Calculated properties

Calculations on the VMo4GeSi2 (101) surface (space group I4/mcm, #140) (10.8 Å thick film) with BLYP yield a mean density of states in a window of roughly ±0.2 eV centred on E_F of 0.822 states/eV per atom.
Calculations on the Mo2RuCu (110) surface (space group P4mm, #99) (4.5 Å thick film) with GGA-PBEsol yield a surface formation energy of 2.12 J m-2.
With r²SCAN, we obtain for Ge substituting for Ga (next to 4 Sb) in In2Ga2PSb3 (space group Amm2) (1 in 8) a computed E_LUMO − E_HOMO of 0.000 eV.
Calculations on the CoNi2Cu2 (0001) surface (space group P-3m1, #164) (10.2 Å thick film) with PBEsol+DMFT yield a largest long-lived d-shell local moment in the paramagnetic state of 0.996 μ_B, a maximum instantaneous local moment of a d shell of 1.665 μ_B and a mass enhancement factor of 2.333.
With r²SCAN, we obtain for the V_I^{0} defect (next to 3 K, 2 Na and 1 Tl) in K2NaTlI4 (space group P2/m, #10) (cell size N_atoms = 32) a mean outward relaxation of the nearest neighbours around the defect of -0.042 Å and a greatest distance moved by any host atom of 0.735 Å.
Calculations on S substituting for O (4-fold site) in CaGeO3 perovskite (space group Pnma) (1 in 24) with r2SCAN+D3(BJ)-ATM yield a computed widest gap in the density of states around E_F of 2.273 eV and a computed E_LUMO − E_HOMO of 2.273 eV.
Calculations on K6O2ClBr (space group Cmmm, #65) with M06 yield a computed widest gap in the density of states around E_F of 2.811 eV and a computed E_LUMO − E_HOMO of 2.811 eV.
Calculations on the MgHfZrAg (110) surface (space group P4mm, #99) (6.7 Å thick film) with mTASK yield a mean density of states in a window of roughly ±0.2 eV centred on E_F of 0.649 states/eV per atom.